- RbBi$_{3}$O$_{4}$Cl$_{2}$ (space group Amm2): r2SCAN average volume per atom 21 A^3/atom
- Zr$_{3}$Cu$_{2}$In$_{3}$ (space group P-62m): r2SCAN ΔE$_{f}$ -0.3 eV per atom
- Nb$_{2}$FeRh$_{9}$ (space group P4/mmm): r2SCAN 4d-projected electron count per Nb site in the occupied bands 4.0, occupied Nb 4d band centre relative to E$_{F}$ -3.23 eV, 3d-projected electron count per Fe site in the occupied bands 6.4, occupied Fe 3d band centre relative to E$_{F}$ -3.73 eV, 4d-projected electron count per Rh site in the occupied bands 8.2, occupied Rh 4d band centre relative to E$_{F}$ -2.95 eV
- Y$_{6}$SnP$_{3}$S$_{2}$ (space group C2/m): r2SCAN average volume per atom 24 A^3/atom
- MnPt$_{12}$Sb$_{3}$ (space group P4/mmm): r2SCAN largest sphere-integrated spin magnetic moment 4.23 μB
- Ba3Pd2Ga4 (space group P-6m2): r2SCAN interband contribution to ε$_{2}$ at 3 eV 8.1, interband contribution to ε$_{2}$ at 5 eV 5.8
- Ac$_{2}$CuUS$_{6}$ (space group C2/m): r2SCAN CBM effective mass 5.10 m_0
- ScInSnI$_{6}$ (space group P312): r²SCAN+rVV10 CBM effective mass 3.90 m_0